Crystal  Symmetry  Case  Method  Result
double perovskite K2NaGaF6  -  -  Boltzmann equation in r2SCAN  mean width of the phonons, as a share of their frequency, at 300 K by the Boltzmann equation in r2SCAN 19.24 %
tetragonal KAgSe  P4/nmm, No. 129  -  Boltzmann equation in r2SCAN+rVV10  mean width of the phonons, as a share of their frequency, at 300 K by the Boltzmann equation in r2SCAN 22.50 %
orthorhombic TlAlSiO4  Pnma, No. 62  -  Boltzmann equation in r2SCAN  mean width of the phonons, as a share of their frequency, at 300 K by the Boltzmann equation in r2SCAN 21.55 %
cubic MgHg3Se4  P-43m, No. 215  -  Boltzmann equation in r2SCAN  mean width of the phonons, as a share of their frequency, at 300 K by the Boltzmann equation in r2SCAN 10.20 %
tetragonal Ba3GaO5  I4/mcm, No. 140  -  Boltzmann equation in r2SCAN  mean width of the phonons, as a share of their frequency, at 300 K by the Boltzmann equation in r2SCAN 10.47 %
pyrochlore yttrium hafnate  Fd-3m, No. 227  -  Boltzmann equation in r2SCAN  mean width of the phonons, as a share of their frequency, at 300 K by the Boltzmann equation in r2SCAN 15.43 %
cubic Zr3Ni3Sb4  I-43d, No. 220  -  Boltzmann equation in r2SCAN  mean width of the phonons, as a share of their frequency, at 300 K by the Boltzmann equation in r2SCAN 0.75 %
MgMnTe2  I-42d  temperature: 300  Boltzmann equation in r2SCAN  mean width of the phonons, as a share of their frequency, at 300 K by the Boltzmann equation in r2SCAN 0.99 %; share of the lattice thermal conductivity that is tunnelling between modes at 300 K by the Boltzmann equation in r2SCAN 1.58 %
Sb2Se2S  R-3m  -  Boltzmann equation in r2SCAN+rVV10  mean width of the phonons, as a share of their frequency, at 300 K by the Boltzmann equation in r2SCAN 16.80 %
rhombohedral Hg4ZnS5  R3m, No. 160  -  Boltzmann equation in r2SCAN  mean width of the phonons, as a share of their frequency, at 300 K by the Boltzmann equation in r2SCAN 11.14 %
tetragonal Li2MgHfS4  I-4m2, No. 119  -  Boltzmann equation in r2SCAN+rVV10  mean width of the phonons, as a share of their frequency, at 300 K by the Boltzmann equation in r2SCAN 13.90 %
TlAgSe  Pnma  -  Boltzmann equation in r2SCAN+rVV10  mean width of the phonons, as a share of their frequency, at 300 K by the Boltzmann equation in r2SCAN 14.42 %
monoclinic MgHg2Se3  Cc, No. 9  temperature: 300, grain: 20  Boltzmann equation in r2SCAN  mean width of the phonons, as a share of their frequency, at 300 K by the Boltzmann equation in r2SCAN 9.10 %
rutile (titanium(IV) oxide)  -  temperature: 300  Boltzmann equation in r2SCAN  mean width of the phonons, as a share of their frequency, at 300 K by the Boltzmann equation in r2SCAN 20.30 %
rhombohedral TlBiS2 (thallium bismuth disulfide)  R-3m, No. 166  -  Boltzmann equation in r2SCAN  mean width of the phonons, as a share of their frequency, at 300 K by the Boltzmann equation in r2SCAN 10.17 %
tetragonal Al2GeO5  I4_1/amd, No. 141  -  Boltzmann equation in r2SCAN  mean width of the phonons, as a share of their frequency, at 300 K by the Boltzmann equation in r2SCAN 8.60 %
rhombohedral Ga6As  R-3m, No. 166  temperature: 300  Boltzmann equation in r2SCAN  mean width of the phonons, as a share of their frequency, at 300 K by the Boltzmann equation in r2SCAN 3.34 %; share of the lattice thermal conductivity that is tunnelling between modes at 300 K by the Boltzmann equation in r2SCAN 5.81 %
Ho2C2Te  C2/c  temperature: 300, grain: 1  Boltzmann equation in r2SCAN  mean width of the phonons, as a share of their frequency, at 300 K by the Boltzmann equation in r2SCAN 2.69 %; share of the lattice thermal conductivity that is tunnelling between modes at 300 K by the Boltzmann equation in r2SCAN 5.71 %
cubic Sc3Al5O12  Ia-3d, No. 230  -  Boltzmann equation in r2SCAN  mean width of the phonons, as a share of their frequency, at 300 K by the Boltzmann equation in r2SCAN 2.60 %
monoclinic CaGd2Te4  C2/m, No. 12  temperature: 300  Boltzmann equation in r2SCAN+rVV10  mean width of the phonons, as a share of their frequency, at 300 K by the Boltzmann equation in r2SCAN 1.20 %; share of the lattice thermal conductivity that is tunnelling between modes at 300 K by the Boltzmann equation in r2SCAN 2.00 %
NaCl-type yttrium monoarsenide  -  temperature: 300, grain: 20  Boltzmann equation in r2SCAN  mean width of the phonons, as a share of their frequency, at 300 K by the Boltzmann equation in r2SCAN 0.33 %; share of the lattice thermal conductivity that is tunnelling between modes at 300 K by the Boltzmann equation in r2SCAN 0.19 %
MgHgSeS  P3m1  -  Boltzmann equation in r2SCAN+rVV10  mean width of the phonons, as a share of their frequency, at 300 K by the Boltzmann equation in r2SCAN 8.05 %
orthorhombic Si2Se  Cmce, No. 64  temperature: 300, grain: 20  Boltzmann equation in r2SCAN  mean width of the phonons, as a share of their frequency, at 300 K by the Boltzmann equation in r2SCAN 0.78 %; share of the lattice thermal conductivity that is tunnelling between modes at 300 K by the Boltzmann equation in r2SCAN 1.16 %
monoclinic KCaBiCl6  P2_1, No. 4  temperature: 300  Boltzmann equation in r2SCAN  mean width of the phonons, as a share of their frequency, at 300 K by the Boltzmann equation in r2SCAN 9.97 %